{"formula": "carbon dioxide-III", "sg": "Cmce, orthorhombic", "case": "at p = 6 GPa", "xc": "HSE06+D3", "electron band mass [m0]": 1.15}
{"formula": "TeO2 (tellurium dioxide)", "sg": "C2/c, monoclinic", "xc": "rMS-RPBEl", "electron band mass [m0]": 0.46}
{"formula": "Ga2CoSSe3", "sg": "P1, triclinic", "xc": "r²SCAN", "remark": "not the ground state; doubtful", "electron band mass [m0]": 1.73}
{"formula": "Ga2Si2O7", "sg": "C2/m, monoclinic", "case": "under uniaxial strain of -3.6% in the [001] direction", "xc": "TASK", "electron band mass [m0]": 0.45}
{"formula": "Er2CCl2", "sg": "P-3m1, trigonal", "xc": "HSE06+D3(BJ)", "electron band mass [m0]": 0.41}
{"formula": "Y2H2BrI3", "sg": "P-6m2, hexagonal", "case": "P3m1-type order, 15% pairs of dissimilar atoms", "xc": "GLLB-SC", "electron band mass [m0]": 0.98}
{"formula": "C16H16N2S4", "sg": "P-1, triclinic", "xc": "r²SCAN+D3(BJ)", "remark": "doubtful", "electron band mass [m0]": 3.94}
{"formula": "Cd3Be2STe4", "sg": "Cm", "xc": "GGA-PBEsol", "electron band mass [m0]": 0.14}
{"formula": "Al2CuAgS4", "sg": "I-42m, tetragonal", "case": "at p = 5 GPa", "xc": "SOGGA", "electron band mass [m0]": 0.23}
{"formula": "ZrFeBiSrO6", "sg": "R3, rhombohedral", "xc": "r²SCAN", "remark": "not the ground state; doubtful: two programs disagree under PBEsol", "electron band mass [m0]": 3.32}
{"formula": "MgCN2 (magnesium cyanamide)", "sg": "R-3m, rhombohedral", "case": "(11-20)-plane biaxial strain: -0.5%", "xc": "GGA-PBEsol", "remark": "doubtful", "electron band mass [m0]": 0.95}
{"formula": "ZrS3 (zirconium trisulfide)", "sg": "Cmcm, orthorhombic", "case": "under uniaxial strain of +1% in the [001] direction", "xc": "GFN1-xTB (tight binding)", "remark": "doubtful: it relaxed to a cell whose proportions differ from the given one's by over 8%", "electron band mass [m0]": 0.58}
{"formula": "InSiTe3", "case": "2D sheet", "xc": "r²SCAN", "electron band mass [m0]": 0.35}
{"formula": "NbLa3O7", "sg": "Pnma, orthorhombic", "case": "(100)-plane biaxial strain: +1.2%", "xc": "r²SCAN", "remark": "doubtful", "electron band mass [m0]": 1.56}
{"formula": "Al2Se3", "sg": "I41md", "xc": "r²SCAN+D3(BJ)", "electron band mass [m0]": 0.34}
{"formula": "C5H5Cl3Ti", "sg": "P21/m", "case": "at 1.5 GPa", "xc": "rVV10", "remark": "doubtful", "electron band mass [m0]": 3.70}
{"formula": "CuAcF6", "sg": "R-3m, rhombohedral", "xc": "r²SCAN", "remark": "not the ground state; doubtful", "electron band mass [m0]": 1.39}
{"formula": "ZrSiC2", "sg": "P3m1", "xc": "r²SCAN", "electron band mass [m0]": 0.33}
{"formula": "SnMgKRbTe4", "sg": "P422, tetragonal", "xc": "GGA-PBEsol", "electron band mass [m0]": 0.35}
{"formula": "In3Os", "sg": "P4_2/mnm, tetragonal", "xc": "r²SCAN+rVV10", "electron band mass [m0]": 0.55}
{"formula": "rhodochrosite (manganese carbonate)", "xc": "LDA", "electron band mass [m0]": 1.60}
{"formula": "ZnGeIn2O5", "sg": "P3m1, trigonal", "xc": "HSE06", "electron band mass [m0]": 0.25}
{"formula": "MgNa4Si2Se6", "sg": "C2, monoclinic", "case": "under uniaxial strain of -1% in the [100] direction", "xc": "r²SCAN", "electron band mass [m0]": 0.76}
{"formula": "CdCu2SiTe4", "sg": "Ama2, orthorhombic", "case": "sheared by +6.75% between the [100] and [010] axes", "xc": "GGA-PBEsol", "remark": "doubtful: the gap is so narrow that the bands may be inverted", "electron band mass [m0]": 0.07}
{"formula": "GeAs4STe6", "sg": "P-3m1, trigonal", "xc": "LDA", "electron band mass [m0]": 0.15}
{"formula": "Cs2SiF6 (cesium hexafluorosilicate)", "sg": "Fm-3m, cubic", "xc": "TM", "electron band mass [m0]": 0.52}
{"formula": "Al2AuS3I", "sg": "Cm, monoclinic", "xc": "mBJ", "electron band mass [m0]": 0.29}
{"formula": "ordered GaTeCl0.5Br0.5", "sg": "Cm, monoclinic", "case": "fixed Al2Te2ClBr cell", "xc": "LDA", "electron band mass [m0]": 0.36}
{"formula": "Y4SnS7", "sg": "P-3m1, trigonal", "xc": "rev-vdW-DF2", "electron band mass [m0]": 0.43}
{"formula": "InGaS2", "sg": "P3m1", "case": "on the lattice of InGaSe2", "xc": "TASK", "electron band mass [m0]": 0.29}
{"formula": "CH6BF4N3", "sg": "R3m", "xc": "r²SCAN+D3(BJ)", "electron band mass [m0]": 2.31}
{"formula": "SrBaGeAs2", "sg": "P2_1, monoclinic", "case": "ε_biax = +1.5% in the (001) plane, all other strains zero", "xc": "r²SCAN", "electron band mass [m0]": 0.54}